First-principles data

Ga1 N1 O1 Zn1 in Pmc21, #26, neutral zinc on the gallium site (Zn_Ga), 32 atoms per supercell, pure elements as reference | GGA-PBEsol | formation energy 2.51 eV
Mo1 S10 Sn4 in C2/m, #12, freestanding sheet, 1-layer slab | r²SCAN+rVV10 | calculated band gap 0.00 eV
WAlN2 in P3m1, neutral N interstitial, 32-atom cell, from the pure elements | GGA-PBEsol | formation energy 1.28 eV
Au1 Ir1 Rh1 Zn3 Zr3 in P3, #143 | r²SCAN+SOC | density of states within about 0.4 eV of the Fermi level 0.575 states/eV per atom